* reaction TiCp(NH)Cl* → TiCpCl* + NH* on N/Ti-terminated TiN(100): rev-vdW-DF2 Ti–N distance in the transition state, breaking bond 2.98 Å, transition-state imaginary-mode wavenumber with immobile slab atoms, sign dropped 122 cm⁻¹, net adsorbate charge at the transition state from Bader analysis -0.77 e, ZPE correction to the forward barrier -0.04 eV